Calculations on Ge1 Hg2 Se4 in I-4 with r²SCAN+rVV10 yield a ratio of bulk modulus to shear modulus of 2.13, a longitudinal sound velocity of 2.97 km s⁻¹, a speed of sound (transverse waves) of 1.60 km s⁻¹, a mean sound speed of 1.78 km s⁻¹, a Debye temperature θ_D of 178 K and a minimum lattice thermal conductivity κ_min of 0.39 W/(m·K).

Calculations on Pt3 Rh1 Si4 Y2 in P-4m2 with r²SCAN (remark: metallic, and in good metals electrons carry most of the heat) yield a ratio of bulk modulus to shear modulus of 2.67, a longitudinal sound velocity of 5.18 km s⁻¹, a speed of sound (transverse waves) of 2.59 km s⁻¹, a mean sound speed of 2.90 km s⁻¹, a Debye temperature θ_D of 337 K and a minimum lattice thermal conductivity κ_min of 0.88 W/(m·K).

With r²SCAN+U, we obtain for Nb4 O12 V1 in P1 a ratio of bulk modulus to shear modulus of 1.58, a longitudinal sound velocity of 5.93 km s⁻¹, a speed of sound (transverse waves) of 3.48 km s⁻¹, a mean sound speed of 3.85 km s⁻¹, a Debye temperature θ_D of 493 K and a minimum lattice thermal conductivity κ_min of 1.3 W/(m·K).

Calculations on Ca1 Hf1 La2 O6 in R3 with r²SCAN yield a ratio of bulk modulus to shear modulus of 1.94, a longitudinal sound velocity of 5.41 km s⁻¹, a speed of sound (transverse waves) of 2.99 km s⁻¹, a mean sound speed of 3.33 km s⁻¹, a Debye temperature θ_D of 404 K and a minimum lattice thermal conductivity κ_min of 1.0 W/(m·K).

Calculations on Bi2 Ca1 Zr1 in R-3m with r²SCAN+rVV10 (remark: metallic, and in good metals electrons carry most of the heat) yield a ratio of bulk modulus to shear modulus of 1.81, a longitudinal sound velocity of 3.53 km s⁻¹, a speed of sound (transverse waves) of 1.99 km s⁻¹, a mean sound speed of 2.21 km s⁻¹, a Debye temperature θ_D of 213 K and a minimum lattice thermal conductivity κ_min of 0.44 W/(m·K).

With r²SCAN+rVV10, we obtain for CaTi8S16 in P-3m1 (remark: metallic, and in good metals electrons carry most of the heat) a ratio of bulk modulus to shear modulus of 1.50, a longitudinal sound velocity of 5.34 km s⁻¹, a speed of sound (transverse waves) of 3.17 km s⁻¹, a mean sound speed of 3.51 km s⁻¹, a Debye temperature θ_D of 384 K and a minimum lattice thermal conductivity κ_min of 0.88 W/(m·K).

With r²SCAN+rVV10, we obtain for HfTeSe4 in C2/m a ratio of bulk modulus to shear modulus of 1.49, a longitudinal sound velocity of 3.07 km s⁻¹, a speed of sound (transverse waves) of 1.83 km s⁻¹, a mean sound speed of 2.02 km s⁻¹, a Debye temperature θ_D of 201 K and a minimum lattice thermal conductivity κ_min of 0.42 W/(m·K).

Calculations on PbFCl-type PrOCl with r²SCAN yield a ratio of bulk modulus to shear modulus of 2.12, a longitudinal sound velocity of 4.91 km s⁻¹, a speed of sound (transverse waves) of 2.64 km s⁻¹, a mean sound speed of 2.95 km s⁻¹, a Debye temperature θ_D of 328 K and a minimum lattice thermal conductivity κ_min of 0.79 W/(m·K).

Calculations on BaRh2Bi2 in P21/m with r²SCAN+rVV10 (remark: metallic, and in good metals electrons carry most of the heat) yield a ratio of bulk modulus to shear modulus of 3.52, a longitudinal sound velocity of 3.41 km s⁻¹, a speed of sound (transverse waves) of 1.55 km s⁻¹, a mean sound speed of 1.75 km s⁻¹, a Debye temperature θ_D of 179 K and a minimum lattice thermal conductivity κ_min of 0.43 W/(m·K).

Calculations on Ba3 S1 Se2 in C2/c with r²SCAN+rVV10 yield a ratio of bulk modulus to shear modulus of 1.73, a longitudinal sound velocity of 3.97 km s⁻¹, a speed of sound (transverse waves) of 2.26 km s⁻¹, a mean sound speed of 2.52 km s⁻¹, a Debye temperature θ_D of 229 K and a minimum lattice thermal conductivity κ_min of 0.44 W/(m·K).

With r²SCAN, we obtain for In2 Sr1 Zn2 in I4/mmm (remark: metallic, and in good metals electrons carry most of the heat) a ratio of bulk modulus to shear modulus of 1.63, a longitudinal sound velocity of 3.85 km s⁻¹, a speed of sound (transverse waves) of 2.24 km s⁻¹, a mean sound speed of 2.48 km s⁻¹, a Debye temperature θ_D of 258 K and a minimum lattice thermal conductivity κ_min of 0.56 W/(m·K).

Calculations on Ag2 Be1 Sn1 Te4 in I-42m with r²SCAN+rVV10 yield a ratio of bulk modulus to shear modulus of 2.99, a longitudinal sound velocity of 3.43 km s⁻¹, a speed of sound (transverse waves) of 1.65 km s⁻¹, a mean sound speed of 1.85 km s⁻¹, a Debye temperature θ_D of 178 K and a minimum lattice thermal conductivity κ_min of 0.39 W/(m·K).

With r²SCAN, we obtain for B2 VRu (remark: metallic, and in good metals electrons carry most of the heat) a ratio of bulk modulus to shear modulus of 2.51, a longitudinal sound velocity of 6.39 km s⁻¹, a speed of sound (transverse waves) of 3.26 km s⁻¹, a mean sound speed of 3.65 km s⁻¹, a Debye temperature θ_D of 457 K and a minimum lattice thermal conductivity κ_min of 1.3 W/(m·K).

With r²SCAN+U, we obtain for Mn1 O6 Ru1 Sr2 in I4/m a ratio of bulk modulus to shear modulus of 2.02, a longitudinal sound velocity of 6.64 km s⁻¹, a speed of sound (transverse waves) of 3.63 km s⁻¹, a mean sound speed of 4.04 km s⁻¹, a Debye temperature θ_D of 526 K and a minimum lattice thermal conductivity κ_min of 1.5 W/(m·K).

With r²SCAN, we obtain for Ag2 Mn3 S6 in C2/m (remark: metallic, and in good metals electrons carry most of the heat) a ratio of bulk modulus to shear modulus of 2.62, a longitudinal sound velocity of 3.99 km s⁻¹, a speed of sound (transverse waves) of 2.01 km s⁻¹, a mean sound speed of 2.25 km s⁻¹, a Debye temperature θ_D of 252 K and a minimum lattice thermal conductivity κ_min of 0.63 W/(m·K).

With r²SCAN, we obtain for In5 Sc4 Ti1 in P4/mmm (remark: metallic, and in good metals electrons carry most of the heat) a ratio of bulk modulus to shear modulus of 1.56, a longitudinal sound velocity of 4.79 km s⁻¹, a speed of sound (transverse waves) of 2.82 km s⁻¹, a mean sound speed of 3.12 km s⁻¹, a Debye temperature θ_D of 334 K and a minimum lattice thermal conductivity κ_min of 0.75 W/(m·K).